First-principles data

r²SCAN+rVV10 gives the reaction PH3(g) → PH2* + H* (dissociative adsorption; PH2 goes to the Ga atom and H to the N atom) at two bonded surface atoms (bare Ga and bare N) on clean (110) face of GaAs (in-plane supercell area 1.35 nm²) a Bader charge of the reacting N atom at the transition state of -1.47 e, a Bader charge of the reacting Ga atom at the transition state of 0.97 e, a Bader charge of the reacting P atom at the transition state of 0.90 e and a Bader charge of the reacting H atom at the transition state of 0.16 e.
r²SCAN+rVV10 predicts that the reaction N-H* + ZrCl4 → N-ZrCl3* + HCl (first ligand exchange) on TiN(111), with a full layer of NH in the places of the next N (0.93 nm² cell) has a Bader charge of the reacting N atom at the transition state of -1.62 e, a Bader charge of the reacting H atom at the transition state of 0.39 e, a Bader charge of the reacting Zr atom at the transition state of 2.44 e and a Bader charge of the reacting Cl atom at the transition state of -0.50 e.
r²SCAN+rVV10 gives the reaction SiH2(g) + H* → SiH3* (insertion in a surface bond) at a surface N atom on H-terminated GaN(000-1) (three out of four top-layer atoms carry H, 1.05 nm² simulation cell) a Bader charge of the reacting N atom at the transition state of -1.59 e, a Bader charge of the reacting H atom at the transition state of -0.05 e and a Bader charge of the reacting Si atom at the transition state of 1.81 e.